When an Au–C defect pair (Au_Si–C_i) in diamond cubic Si (total magnetic moment 0 μB for q = -1 and 1 μB for q = -2) is calculated with HISS (remark: the same atoms are lower as another defect; the spin is unsure; may be a broken-symmetry spin state; such values missed their lab check), the lattice relaxation energy in charge state -1, starting from the relaxed structure of charge state -2 is 0.12 eV, the S (q = -1, from the q = -2 geometry) is 5.2, the effective phonon energy at charge -1, -1/-2 configuration coordinate is 22 meV, the lattice relaxation energy in charge state -2, starting from the relaxed structure of charge state -1 is 0.11 eV, the S (q = -2, from the q = -1 geometry) is 5.0 and the effective phonon energy at charge -2, -1/-2 configuration coordinate is 22 meV.